At the dielectric-dependent range-separated hybrid r2SCAN level, the in-layer Pt interstitial defect in free-standing ML 2H-MoS2 (remark: the same atoms are lower as another defect; such values missed their lab check) shows a trap level E_t − E_v (2+/1+) of 0.30 eV, a trap depth E_c − E_t (2+/1+) of 2.46 eV, a Fermi-level position of the +2/+1 charge-state transition, with the vacuum level as zero of -6.36 eV, a trap level E_t − E_v (1+/0) of 1.29 eV, a donor ionization energy (1+/0) of 1.47 eV and a Fermi-level position of the +1/0 charge-state transition, with the vacuum level as zero of -5.37 eV. At the r2SCAN+rVV10 + spin-orbit coupling level, Y adatom on freestanding monolayer 1T-SnS2 (remark: depends on the cell's size; such values missed their lab check) shows an acceptor ionization energy (0/1−) of 2.66 eV, a trap depth E_c − E_t (0/1−) of -0.70 eV and a Fermi-level position of the 0/-1 charge-state transition, with the vacuum level as zero of -4.45 eV. According to HSE06, Ta substituting for Si in 4H-SiC [P6_3mc] (Si(k) site, total magnetization 0 μ_B (q = +1) and 1 μ_B (q = 0)) has a trap level E_t − E_v (1+/0) of 2.51 eV and a donor ionization energy (1+/0) of 0.63 eV. According to DD-RSH-CAM, B substituting for O in rhombohedral BaTiO3 (remark: not converged with the cell's size) has a trap level E_t − E_v (4+/2−) of 4.47 eV and a trap depth E_c − E_t (4+/2−) of 0.83 eV. At the G0W0 from r2SCAN + r2SCAN relaxation energies level, Se on O's site in ZrO2 [Pca21] (on the 4a site with 3 Zr + 1 O neighbours at a mean 2.23 Å) (remark: an unsure finite-size correction; the host's gap may be too narrow; not converged with the cell's size; not checked against measurements) shows a trap level E_t − E_v (4+/2+) of 1.28 eV. At the G0W0 from r2SCAN + r2SCAN relaxation energies level, Ta in an interstitial position in HfZrO4 [Cmmm] (remark: a lower state may be missing; spin-orbit coupling matters here, and is left out; less sure for a partly filled d or f shell; the carriers may be the host's own; a charge may not be stable; the host's gap may be too narrow; not converged with the cell's size; not checked against measurements) shows a trap level E_t − E_v (1−/2−) of 5.07 eV and a trap level E_t − E_v (2−/3−) of 5.19 eV. At the DD-r2SCAN level, Te substituting for O in monoclinic Ga2O3 (4-coordinate O site, mean O–Ga bond length 2.01 Å, spin-only moments 0 μB (charge +6) and 1 μB (charge +5), charge +5 in a higher-lying local minimum) (remark: it has rearranged away from the named sites; the same atoms are lower as another defect; one charge is never the lowest (negative U); an unsure charge correction) shows a trap level E_t − E_v (6+/5+) of 2.55 eV and a trap depth E_c − E_t (6+/5+) of 2.99 eV. According to DD-RSH-CAM, P substituting for Al in AlSb (remark: spin-orbit coupling matters here, and is left out; a charge may not be stable) has an acceptor ionization energy (0/1−) of 1.64 eV, a trap depth E_c − E_t (0/1−) of 0.15 eV, a trap level E_t − E_v (1−/2−) of 1.77 eV and a trap depth E_c − E_t (1−/2−) of 0.02 eV. At the HSE06 + a hydrogenic model with r2SCAN's band mass level, K in an interstitial position in rutile SnO2 (remark: a lower state may be missing; the host's gap may be too narrow; this method missed its lab check) shows a trap level E_t − E_v (1+/0) of 2.84 eV and a donor ionization energy (1+/0) of 0.03 eV. At the DD-r2SCAN level, Be in an interstitial position in Si (global-minimum configuration found for each charge state) shows a trap level E_t − E_v (2+/1+) of 0.31 eV, a pressure coefficient of ε(+2/+1) − E_V of 6 meV/GPa and a pressure coefficient of E_C − ε(+2/+1) of -23 meV/GPa. At the r²SCAN level, an oxygen divacancy in bixbyite In2O3 (global-minimum configuration found for each charge state) (remark: the pair may not be bound; its two charges lie on unlike sites or axes; not checked against measurements) shows a trap level E_t − E_v (4+/2+) of 0.73 eV, a pressure coefficient of ε(+4/+2) − E_V of -25 meV/GPa and a pressure coefficient of E_C − ε(+4/+2) of 59 meV/GPa. At the HSE06 level, Mg substituting for Hf in m-HfO2 (global-minimum configuration found for each charge state) (remark: not checked against measurements) shows a trap level E_t − E_v (0/2−) of 1.33 eV, a pressure coefficient of ε(0/-2) − E_V of 7 meV/GPa and a pressure coefficient of E_C − ε(0/-2) of -6 meV/GPa.